When migration of the Ru interstitial in ordered zinc-blende Si$_{0.5}$Ge$_{0.5}$ (q=0, unpaired electrons: 2) is calculated with r2SCAN meta-GGA (remark: The search reached its limit of time before it had tried every likely hop, so a lower path is likelier than usual), the three-dimensional migration energy is 1.07 eV. We ran r2SCAN with HSE06 band edges on a missing O atom in ordered Hf$_{0.75}$Zr$_{0.25}$O$_2$ (P-1, No. 2) (site 2i at 0.43 0.35 0.83, in the growth that favours it most) (remark: further charges may be stable) and found that its formation energy (charge +2, Fermi level at VBM) is -6.20 eV, its formation energy (charge +1, Fermi level at VBM) is -2.73 eV and its formation energy (charge 0, Fermi level at VBM) is 1.31 eV.